Task: estimate the DFT-PBEsol result for a 2D form of CeTe<sub>3</sub>.
Answer: average distance from each atom to its closest neighbor 3.141 angstrom, thickness between the outermost atoms 8.972 angstrom, unit-cell edge length a 4.352 angstrom and ⟨d<sub>NN</sub>⟩ (Ce site, 9-fold coordination) 3.230 angstrom

Q: What does DFT (LDA) give for Ba<sub>2</sub>BiTaO<sub>6</sub> (I4/m) (ε = +2.4% along [001], all other strain components zero)?
A: The average distance from each atom to its closest neighbor is 2.171 angstrom, the minimum first-shell distance around Ba is 2.737 angstrom and the distance from Ba to its farthest first-shell neighbor is 2.970 angstrom.

Task: estimate the DFT-PBEsol result for a 2D form of GeSe<sub>2</sub> (keeping the TiSe<sub>2</sub> lattice).
Answer: average distance from each atom to its closest neighbor 2.523 angstrom, thickness between the outermost atoms 3.081 angstrom and ⟨d<sub>NN</sub>⟩ (Ge site, 6-fold coordination) 2.523 angstrom

Q: What does DFT-PBE give for a 2D form of TiSnS<sub>4</sub> (ε<sub>biax</sub> = +1.5% in plane)?
A: The average distance from each atom to its closest neighbor is 2.497 angstrom, the thickness between the outermost atoms is 2.855 angstrom, the minimum first-shell distance around S is 2.463 angstrom and the distance from S to its farthest first-shell neighbor is 2.644 angstrom.

Task: estimate the DFT-PBEsol result for TaWTi<sub>2</sub>Si<sub>4</sub> (Pmm2) (+2% biaxial strain in (100), no Poisson relaxation).
Answer: average distance from each atom to its closest neighbor 2.646 angstrom, minimum first-shell distance around Ti 2.645 angstrom and distance from Ti to its farthest first-shell neighbor 3.005 angstrom

Task: estimate the DFT (LDA) result for a sheet of AsSbSTe2 (+1.6% biaxial strain in its plane).
Answer: average distance from each atom to its closest neighbor 2.783 angstrom, thickness between the outermost atoms 6.736 angstrom, minimum first-shell distance around Sb 2.668 angstrom and distance from Sb to its farthest first-shell neighbor 2.668 angstrom

Task: estimate the DFT-PBEsol result for Ru<sub>2</sub>CoCu (Pmmm) (+3% biaxial strain in (001), no Poisson relaxation) (remark: doubtful).
Answer: average distance from each atom to its closest neighbor 2.536 angstrom, minimum first-shell distance around Co 2.566 angstrom and distance from Co to its farthest first-shell neighbor 2.642 angstrom

Task: estimate the DFT-PBE result for LaCl<sub>3</sub> (P6<sub>3</sub>/m) (keeping the LaBr<sub>3</sub> lattice).
Answer: average distance from each atom to its closest neighbor 3.002 angstrom and ⟨d<sub>NN</sub>⟩ (Cl site, 11-fold coordination) 3.464 angstrom

Q: What does DFT-PBEsol give for HfTiGe2 (P21/m) (on the lattice of HfTiSi2)?
A: The average distance from each atom to its closest neighbor is 2.547 angstrom and the ⟨d<sub>NN</sub>⟩ (Ge site, 9-fold coordination) is 2.639 angstrom.

Q: What does DFT-PBE give for a 2D form of SrBi<sub>2</sub>O<sub>4</sub> (ε<sub>biax</sub> = -0.75% in plane)?
A: The average distance from each atom to its closest neighbor is 2.151 angstrom, the thickness between the outermost atoms is 6.547 angstrom, the minimum first-shell distance around Bi is 2.044 angstrom and the distance from Bi to its farthest first-shell neighbor is 2.285 angstrom.

Q: What does DFT-PBE give for ZrNiAl (P-62m) (+2% biaxial strain in (11-20), no Poisson relaxation)?
A: The average distance from each atom to its closest neighbor is 2.611 angstrom, the minimum first-shell distance around Al is 2.477 angstrom and the distance from Al to its farthest first-shell neighbor is 3.082 angstrom.

Task: estimate the DFT-PBEsol result for a sheet of TaWS4 (+4.5% biaxial strain in its plane).
Answer: average distance from each atom to its closest neighbor 2.445 angstrom, thickness between the outermost atoms 3.025 angstrom, minimum first-shell distance around S 2.436 angstrom and distance from S to its farthest first-shell neighbor 2.500 angstrom

Task: estimate the DFT-PBE result for PdNiGe2 (P21/m) (+1% biaxial strain in the (001) plane, other dimensions held).
Answer: average distance from each atom to its closest neighbor 2.432 angstrom, minimum first-shell distance around Ni 2.370 angstrom and distance from Ni to its farthest first-shell neighbor 2.952 angstrom

Task: estimate the DFT (LDA) result for BaSrNb<sub>2</sub>O<sub>6</sub> (R-3m) (keeping the BaSrTi<sub>2</sub>O<sub>6</sub> lattice).
Answer: average distance from each atom to its closest neighbor 2.111 angstrom and ⟨d<sub>NN</sub>⟩ (Nb site, 6-fold coordination) 1.950 angstrom

Task: estimate the DFT (r2SCAN) result for Tl<sub>2</sub>SnCl<sub>6</sub> (Fm-3m) (keeping the K<sub>2</sub>SnCl<sub>6</sub> lattice).
Answer: average distance from each atom to its closest neighbor 2.688 angstrom and ⟨d<sub>NN</sub>⟩ (Tl site, 12-fold coordination) 3.544 angstrom

Q: What does DFT-PBEsol give for rock-salt HfC (Fm-3m) (remark: doubtful)?
A: The average distance from each atom to its closest neighbor is 2.303 angstrom.

Task: estimate the DFT-PBEsol result for GaAlSb2 (R3m) (+1.12% shear strain between [1-100] and [11-20]).
Answer: average distance from each atom to its closest neighbor 2.650 angstrom, minimum first-shell distance around Sb 2.649 angstrom and distance from Sb to its farthest first-shell neighbor 2.668 angstrom

Q: What does DFT-PBEsol give for a sheet of Pt2STe (-0.5% uniaxial strain along a shortest lattice vector)?
A: The average distance from each atom to its closest neighbor is 2.449 angstrom, the thickness between the outermost atoms is 3.881 angstrom, the minimum first-shell distance around Te is 2.576 angstrom, the distance from Te to its farthest first-shell neighbor is 2.577 angstrom and the resulting in-plane strain in the transverse direction is 0.296 %.

Task: estimate the DFT-PBE result for a sheet of PtS2.
Answer: average distance from each atom to its closest neighbor 2.400 angstrom, thickness between the outermost atoms 2.456 angstrom, unit-cell edge length a 3.571 angstrom and ⟨d<sub>NN</sub>⟩ (S site, 3-fold coordination) 2.400 angstrom

Q: What does DFT-PBE give for Ba<sub>2</sub>MnSnO<sub>6</sub> (P-3m1) (ε = +1% along [0001], all other strain components zero)?
A: The average distance from each atom to its closest neighbor is 2.140 angstrom, the minimum first-shell distance around Sn is 2.113 angstrom and the distance from Sn to its farthest first-shell neighbor is 2.113 angstrom.

Task: estimate the rev-vdW-DF2 result for ZnCdSe2 (P4mm) (on the lattice of SnCdSe2).
Answer: average distance from each atom to its closest neighbor 2.659 angstrom and ⟨d<sub>NN</sub>⟩ (Zn site, 4-fold coordination) 2.633 angstrom

Task: estimate the DFT-PBE result for cubic Mg<sub>2</sub>Sn (+3% [001]/[110] shear strain).
Answer: average distance from each atom to its closest neighbor 2.924 angstrom, minimum first-shell distance around Mg 2.924 angstrom and distance from Mg to its farthest first-shell neighbor 2.976 angstrom

Task: estimate the DFT-PBE result for a 2D form of InSbTe<sub>3</sub> (uniaxial ε = +1% along the shortest lattice translation).
Answer: average distance from each atom to its closest neighbor 2.950 angstrom, thickness between the outermost atoms 7.140 angstrom, minimum first-shell distance around In 2.895 angstrom, distance from In to its farthest first-shell neighbor 3.295 angstrom and resulting in-plane strain in the transverse direction -0.483 %

Task: estimate the DFT-PBEsol result for Ni<sub>4</sub>AgCuSn<sub>2</sub> (Pm) (+1.5% [001]/[010] shear strain).
Answer: average distance from each atom to its closest neighbor 2.568 angstrom, minimum first-shell distance around Sn 2.574 angstrom and distance from Sn to its farthest first-shell neighbor 2.794 angstrom

Task: estimate the DFT-PBEsol result for NaLaZr2O6 (P4/mmm) (on the lattice of NaLaTi2O6).
Answer: average distance from each atom to its closest neighbor 2.077 angstrom and ⟨d<sub>NN</sub>⟩ (Zr site, 6-fold coordination) 1.950 angstrom

Q: What does DFT-PBE give for LuNiFeO<sub>4</sub> (R3m) (-3% biaxial strain in (0001), no Poisson relaxation)?
A: The average distance from each atom to its closest neighbor is 1.938 angstrom, the minimum first-shell distance around Fe is 1.872 angstrom and the distance from Fe to its farthest first-shell neighbor is 1.915 angstrom.

Task: estimate the DFT (r2SCAN) result for ordered Sn<sub>0.125</sub>Si<sub>0.875</sub> (P3m1) (keeping the GeSi<sub>7</sub> lattice).
Answer: average distance from each atom to its closest neighbor 2.334 angstrom and ⟨d<sub>NN</sub>⟩ (Sn site, 4-fold coordination) 2.475 angstrom

Q: What does DFT (r2SCAN) give for Si<sub>5</sub>C<sub>3</sub> (Cm) (+1.5% [001]/[010] shear strain)?
A: The average distance from each atom to its closest neighbor is 1.945 angstrom, the minimum first-shell distance around Si is 1.871 angstrom and the distance from Si to its farthest first-shell neighbor is 2.252 angstrom.

Q: What does DFT-PBEsol give for a 2D form of InS (ε<sub>biax</sub> = +1.6% in plane)?
A: The average distance from each atom to its closest neighbor is 2.528 angstrom, the thickness between the outermost atoms is 5.087 angstrom, the minimum first-shell distance around S is 2.528 angstrom and the distance from S to its farthest first-shell neighbor is 2.528 angstrom.

Task: estimate the DFT-PBEsol result for Sr<sub>2</sub>ZrSnO<sub>6</sub> (P4/m) (+2% biaxial strain in (001), no Poisson relaxation).
Answer: average distance from each atom to its closest neighbor 2.196 angstrom, minimum first-shell distance around Sn 2.074 angstrom and distance from Sn to its farthest first-shell neighbor 2.081 angstrom

Task: estimate the DFT (r2SCAN) result for ordered In<sub>0.5</sub>Ga<sub>0.5</sub>S (I222) (keeping the InGaSe<sub>2</sub> lattice).
Answer: average distance from each atom to its closest neighbor 2.586 angstrom and ⟨d<sub>NN</sub>⟩ (S site, 2-fold coordination) 2.419 angstrom

Q: What does DFT (LDA) give for Cd6S3SeTe2 (P3m1) (+3% biaxial strain in the (11-20) plane, other dimensions held)?
A: The average distance from each atom to its closest neighbor is 2.610 angstrom, the minimum first-shell distance around Se is 2.649 angstrom and the distance from Se to its farthest first-shell neighbor is 2.663 angstrom.